Computed values

[HSE06 on r2SCAN geometries] InGaZnO4 (amorphous, quench rate = 3 K/ps), In atom (neighbours O at 2.04, 2.06, 2.13, 2.17 and 2.27 Å; nearest metal Zn at 3.05 Å; 3.22 Å from the defect) at an O vacancy (charge +1; the missing O was bonded to 1 In and 2 Ga; nearest metals Ga at 1.8 Å, Ga at 2.0 Å, In at 2.5 Å, In at 3.2 Å and Ga at 3.7 Å) (remark: not checked against measurements; a learned potential made the glass; this method's Ga and In couplings were 30 to 70% too small in two measured radicals; the isotropic part lacks core polarization; this form is never the stable one in HSE06): ¹¹⁵In Fermi contact hyperfine coupling = -37.6 MHz, A_min(¹¹⁵In) (hyperfine principal value of smallest magnitude) = -36.3 MHz, intermediate-magnitude principal value of the ¹¹⁵In hyperfine tensor = -36.7 MHz, strongest principal hyperfine coupling to the indium-115 nucleus = -39.7 MHz